Y2ZnHg (space group Fm-3m) | PET-OMAD-S (machine-learned potential) | G_Hill 28.80 GPa | Hill-averaged Young's modulus 75.34 GPa | ω_max(Γ) of the simulation cell 150.7 cm-1 | YZn–YHg mixing energy (Pm3̄m endmembers as reference) 9.520 meV per atom | Poisson's ratio (Voigt–Reuss–Hill average) 0.308 | polycrystalline longitudinal elastic wave velocity vl 3.626 km s⁻¹
N2 Si1 Zn1 (space group R3̄m, rhombohedral) | PBEsol | cell length a 2.818 Å | unit-cell parameter c 14.88 Å | density 5.912 g/cm3 | mean NN distance 1.984 Å | minimum distance from Si to its nearest neighbors 1.915 Å | longest Si–neighbour distance in the first coordination sphere 1.915 Å
ordered Cs₀.₂₅Rb₀.₇₅I (space group Pm3̄m, cubic) | PET-OMAD-S (machine-learned potential) | formation energy -1.61 eV/atom
ZrCl2 (space group Fm-3m) | PW91 | computed bandgap 0.00 eV